DFT results

Q: What does transition-state theory on rev-vdW-DF2//r2SCAN+rVV10 give for the reaction [C2H3O2]* + HfCp2Me2 → Me* + [C2H3O2]Hf(C5H5)2Me (HfCp2Me2 = bis(cyclopentadienyl)dimethylhafnium) at a full inhibitor layer of acetic acid (bound by AcOH + OH* → C2H3O2* + H2O; 3.4 per nm²) on non-crystalline SiO$_{2}$ with 4.1 surface OH groups per square nanometer (cell footprint 1.45 nm², gas pressure set to 10 Pa) (remark: not checked against measurements; a higher saddle may lie on the way; an unconfirmed saddle; one patch of a glass that a learned potential made; the slab has a lower form; with estimated vibrations)?
A: The Arrhenius activation energy of the reaction from the adsorbed state (250 °C) is 1.04 eV, the log10 of the rate constant of the reaction from the adsorbed state in s⁻¹ (250 °C) is 1.9, the log10 of the reverse rate constant in s⁻¹ (250 °C) is -6.5 and the log10 of the reaction probability per collision (250 °C) is -10.3.

Task: estimate the scalar-relativistic r2SCAN result for a pair of neutral In and Sn atoms in vacuum (lowest electronic state identified).
Answer: highest occupied orbital energy (0.35 Å apart) -4.84 eV, highest occupied orbital energy (0.4 Å apart) -5.13 eV, highest occupied orbital energy (0.45 Å apart) -5.41 eV, highest occupied orbital energy (0.5 Å apart) -5.63 eV, highest occupied orbital energy (0.6 Å apart) -3.22 eV and highest occupied orbital energy (0.7 Å apart) -2.35 eV

Task: estimate the LDA on r2SCAN+rVV10 geometries result for an m-HfO$_{2}$ (-111) slab in vacuum (P21/c, 6 cation layers) (bare, doped with 1 La for Hf and 1 interstitial H per 44 Å² cell, dopants in the second cation layer) (remark: the same calculation in r2SCAN+rVV10 missed its lab check).
Answer: segregation energy from the film's middle (negative if favorable) -0.084 eV per La

Q: What does r²SCAN give for Pd on Mg's site in MgO (Fm-3m) (in its lowest form at each charge) (remark: the supercell may bias an open shell's anisotropy; not checked against measurements)?
A: The slope of the formation energy with tensile biaxial strain in the (001) plane (charge 0) is -83 meV/% and the slope of the formation energy with tensile strain under uniaxial stress along [110] (charge 0) is -40 meV/%.

Task: estimate the rev-vdW-DF2 result for gaseous Mo(C4H6)3 (C4H6 has SMILES C=CC=C) (from the crystal with space group P63/m, 2 formula units per primitive cell, an ordered model of a disordered crystal).
Answer: dipole moment 0.03 D, lowest harmonic wavenumber 95 cm-1 and mean Mo-C bond length 2.308 Å

Task: estimate the LDA on r2SCAN+rVV10 geometries result for a wurtzite-phase Al$_{0.67}$Sc$_{0.33}$N (0001) layer between two grounded Ir-terminated IrAl (001) contacts (8-cation-layer monodomain film, minority cations ordered in zigzag chains, sharp interfaces, CsCl-structure IrAl electrodes strained to the film lattice) (remark: the same calculation in HSE06 missed its lab check; the electrode is strained by up to 5.7%).
Answer: electron barrier (interface that the polarization points away from) 1.38 eV, electron barrier (interface that the polarization points toward) 0.98 eV, hole barrier (interface that the polarization points away from) 1.26 eV and hole barrier (interface that the polarization points toward) 1.67 eV

Q: What does r2SCAN+rVV10 give for WF$_{6}$ on (1×1)-H/Ru(0001), H at fcc sites (intact molecule, surface coverage 0.99 nm^-2)?
A: The net Bader charge on the adsorbate is -0.15 e and the work function change on adsorption is 0.34 eV.

Task: estimate the B2GP-PLYP-D3(BJ)//ωB97X-D3(BJ) result for the gas-phase ion-pair formation e⁻ + InO(OH) → InO⁺ (as loosely held pieces) + OH⁻ + e⁻ (remark: not checked against measurements).
Answer: thermochemical threshold energy at 0 K 10.16 eV

Task: estimate the r2SCAN molecular dynamics result for one impact of a neutral 6.8 eV Xe atom on bare Pt(111) surface (incident at 30° from the normal, on a line that passes 0.39 Å from Pt at the top and 0.99 Å from Pt 2.3 Å below the top, slab at 0 K, depths below the host's highest atom, negative above it) (remark: one trajectory, not a mean).
Answer: kinetic energy of the slab (at 1.3 fs) 0.00 eV, kinetic energy of the slab (at 24 fs) 0.00 eV, kinetic energy of the slab (at 44.4 fs) 0.00 eV, kinetic energy of the slab (at 65 fs) 0.00 eV, kinetic energy of the slab (at 87 fs) 0.15 eV and kinetic energy of the slab (at 97.5 fs) 0.99 eV

Q: What does DD-RSH-CAM give for Sb on Si's site in Si2CN4 (Aea2) (remark: the carriers may be the host's own; a charge may not be stable; this method missed its lab check)?
A: The transition level above valence band (-1/-2) is 6.36 eV and the transition level below conduction band (-1/-2) is 1.11 eV.

Task: estimate the harmonic transition-state theory on r2SCAN+rVV10//rev-vdW-DF2 result for the surface reaction SiH(CH$_{3}$)$_{3}$_ads → SiH(CH$_{3}$)$_{2}$_ads + CH$_{3}$_ads over Co(0001) (remark: the same calculation in rev-vdW-DF2 missed its lab check on barriers; it probably has a faster way to split).
Answer: log10 of the forward rate constant in s⁻¹ (200 °C) -0.6, log10 of the forward rate constant in s⁻¹ (300 °C) 1.3, log10 of the forward rate constant in s⁻¹ (400 °C) 2.7, log10 of the backward rate constant in s⁻¹ (300 °C, per site at unit coverages) -7.9 and log10 of the reaction probability per collision from the gas (300 °C) -9.9

Q: What does CCSD(T)//ωB97X-D3(BJ) give for gaseous GaCl(NEtMe) (name: chloro(ethylmethylamido)gallium) (remark: not checked against measurements)?
A: The vertical ionization energy is 8.22 eV, the vertical electron affinity is 1.65 eV, the adiabatic electron affinity is 2.37 eV and the anion vertical detachment energy is 2.97 eV.